First-principles data

## Hf-Pt-Pd-Zn compound HfPtPdZn (I-4m2)
DFT-PBEsol results
K<sub>0</sub>: 189 GPa

## Si2CN4 (Aea2)
DFT-PBEsol results
lowest zone-center optical phonon frequency (negative if imaginary): 94.51 cm⁻¹
⟨ε<sub>∞</sub>⟩: 3.567
polarization-averaged long-wavelength refractive index: 1.889

## zinc-blende CdS (F-43m), -1.5% uniaxial strain along [111]
DD-r2SCANH results
theoretical minimum direct band gap: 2.396 eV
expt.: unstrained CdS (sphalerite, F-43m): band gap = 2.42 eV (298 K)

## CoIrGe<sub>2</sub> (cobalt iridium germanide) (Pmn2<sub>1</sub>), -1% strain applied along the [010] axis
DFT-r2SCAN results
density of states within about 0.2 eV of the Fermi energy: 0.698 states/eV per atom
energy difference ΔE with respect to the unstrained lattice: 0.715 meV atom⁻¹
σ<sub>uniaxial</sub> (tensile > 0): -1.706 GPa

## Sc-Rh-Au compound ScRhAu<sub>2</sub> (P4/mmm), +3% strain applied along the [110] axis
PET-MAD-S 1.6 (machine-learned potential) results
average volume per atom: 16.8 Å3/atom

## B<sub>2</sub>AsP (P-4m2)
PET-OMAD-S (machine-learned potential) results
average volume per atom: 12.6 Å3/atom

## Ni2RhAl (P4/mmm)
HISS results
remark: doubtful: it relaxed to a cell whose proportions differ from the given one's by over 8%
density of states within about 0.2 eV of the Fermi energy: 0.262 states/eV per atom
degree of spin polarisation around E<sub>F</sub>: -28.93 %
highest spin moment of any atom: 0.889 μB

## La-Lu-Y-Bi compound LaLu<sub>2</sub>Y<sub>3</sub>Bi<sub>6</sub> (C2/m)
DFT-HSE06 results
theoretical band gap: 0.00 eV

## Hf-Pd-Ag-In compound HfPdAgIn (F-43m)
DFT-PBEsol results
K<sub>0</sub>: 145 GPa

## CuPt<sub>2</sub>Si (copper platinum silicide) (C2/m)
DFT-PBEsol results
average volume per atom: 13.5 Å3/atom

## A15 Fe (Pm-3n), +1.2% biaxial strain in the (001) plane
DFT-r2SCAN results
theoretical band gap: 0.00 eV
expt.: unstrained Fe (phase not stated): band gap = 0 eV (a metal, no gap)

## CdBe3SeTe3 (Amm2)
DFT-PBEsol results
theoretical minimum direct band gap: 1.736 eV

## GaPSiS (P3m1)
HSE06+D3(BJ) results
theoretical band gap: 1.68 eV

## AsOCl (P4/nmm)
SCAN+rVV10 results
CBM effective mass: 0.33 mₑ

## CsRbS (P42/mmc)
DSH results
theoretical minimum direct band gap: 4.071 eV

## Li2MgCdN2 (R3m)
DFT (LDA) results
average volume per atom: 11.0 Å3/atom

## Ga<sub>4</sub>InN<sub>3</sub>As<sub>2</sub> (R3m)
MACE-MPA-0 (machine-learned potential) results
lowest zone-center optical phonon frequency (negative if imaginary): 36.99 cm⁻¹

## Ca-Hf-Ir-Al compound CaHfIrAl (F-43m)
HSE03 results
average volume per atom: 17.8 Å3/atom

## KCdP (potassium cadmium phosphide) (P6<sub>3</sub>/mmc)
r2SCAN+rVV10+SOC results
formation energy per atom: -0.46 eV per atom

## CaIn<sub>2</sub>P<sub>2</sub> (calcium indium phosphide) (R-3m)
DFT-HSE06 results
theoretical minimum direct band gap: 1.187 eV

## ordered K<sub>0.5</sub>Na<sub>0.5</sub>SnCl<sub>3</sub> (R3)
DFT-r2SCAN results
formation energy per atom: -1.55 eV per atom

## ordered Sr<sub>0.5</sub>Ca<sub>0.5</sub>Br<sub>2</sub> (P2/m)
HSE06+D3 results
theoretical band gap: 5.62 eV

## In5PAs2Sb2 (C2/m), +4.5% shear strain between [001] and [010]
DFT-HSE06 results
density of states within about 0.2 eV of the Fermi energy: 0.373 states/eV per atom
energy difference ΔE with respect to the unstrained lattice: 4.156 meV atom⁻¹
shear stress component: 1.218 GPa

## MgV2Rh3 (P4/mmm)
DFT-HSE06 results
density of states within about 0.2 eV of the Fermi energy: 0.456 states/eV per atom
degree of spin polarisation around E<sub>F</sub>: 15.06 %
highest spin moment of any atom: 1.492 μB

## Ba<sub>2</sub>TiSnS<sub>6</sub> (barium titanium tin sulfide) (R-3)
DFT-PBEsol results
formation energy per atom: -1.38 eV per atom

## ordered Sn<sub>0.25</sub>Ge<sub>0.125</sub>Si<sub>0.625</sub> (P3m1), biaxially strained by -0.8% in the (0001) plane
DFT-HSE06 results
remark: doubtful
theoretical band gap: 0.31 eV

## In<sub>3</sub>AsS<sub>2</sub> (Immm)
DFT-HSE06 results
lowest zone-center optical phonon frequency (negative if imaginary): 40.04 cm⁻¹

## Fe-Pd-Cu compound FePd<sub>2</sub>Cu (P4/mmm), +1.5% strain applied along the [001] axis
EAM (force field) results
average volume per atom: 13.4 Å3/atom

## Rb<sub>3</sub>BiF<sub>6</sub> (rubidium bismuth fluoride) (R3)
DFT-r2SCAN results
⟨ε<sub>∞</sub>⟩: 2.150
polarization-averaged long-wavelength refractive index: 1.466
refractive index difference n<sub>e</sub> − n<sub>o</sub>: -0.015

## Nb1 Ru2 Ta2 W1 (Cmmm)
DFT-PBEsol results
average volume per atom: 15.8 Å3/atom

## GeCl<sub>4</sub> (I-42m)
r2SCAN+D3(BJ) results
formation energy per atom: -1.14 eV per atom

## ordered Sc<sub>0.25</sub>Al<sub>0.75</sub>N (Amm2)
DFT (LDA) results
average volume per atom: 11.5 Å3/atom